DFT results

diamond cubic Si [Fd-3m], interstitial C next to interstitial H, charge 0, spin 1/2, about C1 symmetry, nucleus: Si with 1 C at 1.84 Å and 2 Si at 2.28 Å, with the most spin / HSE06 (remark: the isotropic part lacks core polarization) / ²⁹Si HFC Axx (principal value of smallest magnitude): -118 MHz / ²⁹Si A-tensor principal component of second-largest magnitude: -118 MHz / largest-magnitude principal component of A(²⁹Si): -262 MHz
gaseous Al(vinyl)3, name: trivinylaluminium / ωB97M-V//ωB97X-D3(BJ) (remark: not checked against measurements) / VIE: 9.88 eV / ionization energy (adiabatic): 8.91 eV / adiabatic electron affinity (EA_a): 0.13 eV / vertical detachment energy (VDE) of the anion: 0.74 eV
reaction Al(CH3CH(CH2)CH3)2(CH3)* → Al(CH3CH(CH2)CH3)(CH3)* + CH3CH(CH2)CH3* on Al-terminated Al3Ta(110) / harmonic transition-state theory on r2SCAN+rVV10//rev-vdW-DF2 (remark: the same calculation in rev-vdW-DF2 missed its lab check on barriers; a bond is so stretched that an adsorbate may be little more than its pieces; the saddle has no imaginary mode on a rigid slab; the path may not begin at the reactant's pose) / log10 of the forward rate constant in s⁻¹ at 200 °C: 8.8 / log10 of the forward rate constant in s⁻¹ at 300 °C: 9.4 / log10 of the forward rate constant in s⁻¹ at 400 °C: 9.8
tetragonal LaPd2Si2 [No. 139], at the r2SCAN equilibrium geometry / LAK + Boltzmann transport with a constant mean free path (remark: the same calculation in r2SCAN missed its lab check) / single-band carrier concentration at 295 K from the absolute value of the mean RH: 11.5 ×10²² cm⁻³ / 295 K Hall mobility per nm of MFP: 0.442 cm²/(V s)
Hf0.5Zr0.5O2 with the monoclinic P21/c structure, B acceptors on 6.25% of the cation sublattice, O-site vacancies (1.56%) providing charge compensation, fully relaxed, single Hf15Zr15B2O63 SQS / r2SCAN+rVV10 (remark: not checked against measurements) / energy referenced to the polar Pca21 structure: -41.8 meV per formula unit
the reaction Ru(PhEt)(chd)* → Ru(cyclo[CH2CHCHCHCHCH])(PhEt)* + H* on Ru(0001) precovered with 5.0 O per nm², 1.59 nm² cell, PhEt: ethylbenzene, chd: 1,3-cyclohexadiene / harmonic transition-state theory on rev-vdW-DF2 (remark: this method missed its lab check on clean surfaces' barriers; may be too fast, as any rise to the separated fragments isn't counted) / log10 of the forward rate constant in s⁻¹ at 200 °C: -1.2 / log10 of the forward rate constant in s⁻¹ at 300 °C: 1.3 / log10 of the forward rate constant in s⁻¹ at 400 °C: 3.1
cubic Nb [No. 229], neutral single vacancy (V_Nb) / RPBE on rescaled r2SCAN geometries (remark: not checked against measurements) / formation energy E_f: 2.66 eV; vs experiment: Nb (bcc, Im-3m): vacancy formation energy = 2.65 eV
free-standing (100) slab of tetragonal (P42/nmc) HfO2 with 7 cation layers, indices defined for lattice constants 3.6, 3.6, 5.2 Å, nothing adsorbed / r2SCAN+rVV10 (remark: not checked against measurements) / magnitude of the in-plane cation–anion polar displacement at the film center: 0.101 angstrom / mid-film cation–anion polar displacement (out-of-plane magnitude): 0.000 angstrom
orthorhombic Ta5B6 [No. 65] / RPBE//rev-vdW-DF2 (remark: not checked against measurements) / formation enthalpy at 298 K including harmonic vibrational contributions: -0.793 eV/atom
one adsorbed silver atom at a step with a triangular microfacet (B type) on the (111) surface of copper / transition-state theory on RPBE with r2SCAN+rVV10's prefactor (remark: the same calculation in r2SCAN+rVV10 missed its lab check on barriers) / hopping rate per path for step descent at 25 °C: 9.3e+06 s⁻¹ / hopping rate per path for step descent at 100 °C: 1e+08 s⁻¹ / hopping rate per path for step descent at 250 °C: 1.5e+09 s⁻¹ / hopping rate per path for step descent at 400 °C: 6.8e+09 s⁻¹
wurtzite InN [P63mc], interstitial Mo / r2SCAN with HSE06 band edges (remark: an unsure finite-size correction; a lower state may be missing; the guest may have taken a host atom's site; this method missed its lab check on levels) / ZPL (h⁺ capture at q = +5): 0.25 eV / relaxation energy E_rel (hole capture, initial charge +5): 0.90 eV / average phonon energy for hole capture in charge state +5: 85 meV / lower bound on the electron–phonon coupling strength (Huang–Rhys S) for hole capture at defect charge +5: 10.6 / classical activation energy for non-radiative capture of a hole by the defect with charge +5: 0.12 eV
a shorted capacitor of polar (Pca21) Hf0.5Zr0.5O2 (001) on Ti-ended TiN(111) and under W(110), 8 cation planes thick, ordered alloy, rock-salt TiN and bcc W strained to fit the film, abrupt single-domain model, polarization counted from cubic fluorite, polarized toward the top interface, planes counted from the interface that the polarization points away from / r2SCAN+rVV10 (remark: not checked against measurements) / layer-resolved density of states at EF for cation layer 1: 0.19 per eV per cation / layer-resolved density of states at EF for cation layer 2: 0.0077 per eV per cation / layer-resolved density of states at EF for cation layer 3: 0.00080 per eV per cation / layer-resolved density of states at EF for cation layer 4: 6.6e-05 per eV per cation / layer-resolved density of states at EF for cation layer 5: 5.2e-05 per eV per cation / layer-resolved density of states at EF for cation layer 6: 0.00059 per eV per cation
W [Im-3m], step along [1-10] on the (110) surface, unreconstructed, one layer high, from the vicinal (7 7 -2) surface with terraces 11.1 Å wide, mean over the W atoms with 10 neighbours within 3.28 Å / PBEsol / outward relaxation perpendicular to the vicinal surface relative to the bulk-terminated position: -0.08 angstrom / mean bond strain with respect to the bulk crystal: -1.3 % / εd − EF (occupied states only): -2.44 eV
polar orthorhombic (Pca21) ZrO2 with Gd on 6.25% of the cation sites and compensating vacancies on 1.56% of the O sites, (111) film at 0% biaxial strain, one quasi-random Zr30Gd2O63 cell / r2SCAN+rVV10 (remark: not checked against measurements) / unit-cell parameter a: 5.274 angstrom / unit-cell parameter b: 5.086 angstrom / cell length c: 5.137 angstrom
octamethylcyclotetrasiloxane adsorbed on α-cristobalite SiO2(101) with 4.9 single silanols per nm², coverage 0.61 per nm², intact / r2SCAN+rVV10 / surface deformation energy: 0.17 eV / deformation energy of the adsorbate: 0.17 eV / adsorbate-slab interaction energy, excluding deformation energies: -1.42 eV / ΔEc,nl on adsorption (nonlocal dispersion term): -0.63 eV
InGaZnO4 (amorphous), O atom (bonded to 1 In, 1 Ga and 2 Zn; to 1 In, 2 Ga and 1 Zn without the defect; 3.55 Å from the defect) at interstitial H (charge +1; as a hydroxyl; nearest metals Ga at 2.5 Å, In at 2.6 Å, In at 2.7 Å, In at 2.9 Å and Ga at 2.9 Å) / LAK on r2SCAN geometries (remark: such values missed their lab check; a learned potential made the glass; includes a lasting rearrangement of the glass; the sign means little, as η is near 1) / ¹⁷O quadrupolar coupling constant C_Q: -2.30 MHz
Ta(cyclo[CCHCHCHCH])(CO)4 adsorbed on Si-terminated TaSi2(10-12) / r2SCAN+rVV10//rev-vdW-DF2 (remark: the same calculation in rev-vdW-DF2 missed its lab check; the surface itself rearranges) / formation energy ΔEf with respect to solid tantalum and gaseous CH4, H2O and H2: 13.27 eV
an adlayer of SiH on Co/Si-terminated CoSi(100), 1.17 nm² cell / rev-vdW-DF2 / work function at a coverage of 0.9 per nm²: 4.97 eV / average net Bader charge on each adsorbate at 0.9 nm^-2: 0.08 e / work function at a coverage of 2.6 per nm²: 4.75 eV / average net Bader charge on each adsorbate at 2.6 nm^-2: 0.17 e / work function at a coverage of 5.1 per nm²: 4.66 eV / average net Bader charge on each adsorbate at 5.1 nm^-2: 0.18 e
amorphous In-Ga-Zn oxide (In:Ga:Zn = 2:1:2), O atom (of a hydroxyl; neighbours In at 2.16 Å (which has 6 O), In at 2.31 Å (6 O); H at 0.969 Å; 0.97 Å from the defect) at interstitial H (charge +1; as a hydroxyl; nearest metals In at 2.6 Å, In at 2.7 Å, Zn at 2.7 Å, Zn at 2.8 Å and Zn at 3.0 Å), 1 eV broadening, energy scale calibrated to ZnO's measured peak / LAK with a full core hole on r2SCAN geometries (remark: such values missed their lab check; a learned potential made the glass) / photon energy at which the O K-edge absorption cross section first reaches 0.25 Mb: 532.78 eV / spectral centroid Ec of the oxygen K-edge absorption in the range 528 to 548 eV: 538.95 eV / O K-edge XAS peak position (1st of 3 peaks): 534.9 eV / energy of the 2nd of 3 peaks in the O K-edge XANES: 538.2 eV / O K-edge XAS peak energy E_peak (3rd of 3): 542.6 eV
the gas-phase protolysis Pt(CH3)3Cp + CH3OH → Pt(CH3O)(CH3)2Cp + CH4 / PW6B95-D3(BJ)//ωB97X-D3(BJ) (remark: the same calculation in ωB97M-V missed its lab check on transition metals' reaction enthalpies) / heat of reaction ΔH at 298 K: 19.9 kJ/mol
clean β2(2×4) reconstruction of GaAs(001), reaction 2 As (top layer) → As2(g) + a dimer vacancy (desorption of a group V dimer) at the two atoms of one dimer (bare As and bare As), dimer in the top layer, surface cell of 2.55 nm² / RPBE//r2SCAN+rVV10 (remark: not checked against measurements; for the first to leave a perfect terrace; no saddle was found) / activation energy barrier (Ea): 2.42 eV
polar Pca2₁ phase of Hf0.5Zr0.5O2 with 6.25 cat.% Cd and compensating vacancies on 3.12% of O sites, fully relaxed (zero stress), one Hf15Zr15Cd2O62 SQS realization, single ferroelectric domain, Voigt axes 1 ∥ long lattice vector and 3 ∥ P counted from fluorite / r2SCAN (remark: not checked against measurements) / elastic stiffness C11: 344 GPa / elastic stiffness C22: 365 GPa / elastic stiffness C33: 373 GPa / elastic stiffness C23: 127 GPa / elastic stiffness C13: 113 GPa / elastic stiffness C12: 137 GPa
cubic diamond (C), migration of the boron interstitial, path: the lowest for long-range travel, charge -1 / r2SCAN (remark: a rival form or path lies close; it may have changed its form; this method missed its lab check) / lowest migration barrier over all orientations under -2% biaxial strain in the (001) plane: 4.553 eV
aqueous [Sc(HO2)3(H2O)3], distorted dodecahedral, singlet, ligand bound by 3 O and 2 OH, protonated at O and coordinated O ×2; ligand, in any protonation state: peroxide / ωB97M-V/SMD//B3LYP-D4 with no outer waters / E_HOMO: -9.329 eV / LUMO energy level (E_LUMO, potentially a diffuse state): 0.603 eV / implicit solvation energy: -228.8 kJ/mol / dipole moment μ: 16.19 D